DFT results

Within DFT-r2SCAN, VCoCuGa (F-43m) is found to have a nearest neighbours (Co–Ga) of 2.50 Å, a nearest neighbours (V–Co) of 2.50 Å and a nearest neighbours (V–Cu) of 2.50 Å.